{"compound": "a shorted capacitor of polar (Pca21) Hf0.5Zr0.5O2 (001) between Mo(110) electrodes", "system": "8 cation planes thick, ordered alloy, bcc Mo strained to fit the film, abrupt single-domain model, polarization counted from cubic fluorite, polarized from bottom to top, with one O vacancy between cation planes 1 and 2 from the bottom, on a site that is threefold in the bulk, one per 79 Å², neutral cell, planes counted from the interface that the polarization points away from", "method": "r2SCAN+rVV10", "remark": "not checked against measurements", "average Bader charge of the cations in cation plane 1 [e]": 2.35, "average Bader charge of the cations in cation plane 2 [e]": 2.66, "average Bader charge of the cations in cation plane 3 [e]": 2.67, "average Bader charge of the cations in cation plane 4 [e]": 2.67, "average Bader charge of the cations in cation plane 5 [e]": 2.67, "average Bader charge of the cations in cation plane 6 [e]": 2.67}